Computed values

## hexagonal lanthanum(III) oxide (space group P-3m1), Al–vacancy defect pair (AlLa–VO), charge +1, spin 1/2, on the O site with 6 La at a mean 2.73 Å, about Cs symmetry, nucleus: La with 6 O at 2.32 to 2.70 Å, 4.15 Å from the atom with the most spin, mean of 2 alike
HSE06 results
remark: the isotropic part lacks core polarization
¹³⁹La Fermi contact hyperfine coupling: 110 MHz
anisotropic ¹³⁹La hyperfine coupling constant b (A∥ = a + 2b): 16.5 MHz